Compound; System; Theory; Remark; Result
amorphous In-Ga-Zn oxide (In:Ga:Zn = 2:3:1); "O atom (bonded to 2 In and 2 Ga; 3.84 Å from the defect) at an O vacancy holding one H (charge -1; as H on metal; the missing O was bonded to 1 In and 2 Ga; nearest metals Ga at 1.8 Å, Ga at 1.8 Å, In at 2.1 Å, Ga at 3.6 Å and Ga at 3.6 Å)"; DFT (r2SCAN); "not checked against measurements; a learned potential made the glass; it may ionize in a larger cell; metals trap two of the electrons, and in HSE06 such forms are almost never as stable as charge +1; without the cell's charged background, about 0.2 eV higher per unit of positive charge; with the core hole its sign may differ"; "initial-state chemical shift of the O 1s binding energy from its mean in the defect-free film 0.43 eV; initial-state contribution to the O 1s binding energy shift, referenced to the same atom with no defect present -0.21 eV"
O atom transfer from adsorbed WO2F to the Si-terminated (112) surface of tetragonal WSi2, leaving WOF*; -; r2SCAN+rVV10//rev-vdW-DF2; "the same calculation in rev-vdW-DF2 missed its lab check; the saddle has no imaginary mode on a rigid slab; the surface itself rearranges; the barrier may be too low, as DFT didn't follow the whole path"; reaction barrier measured from the adsorbed reactant 1.24 eV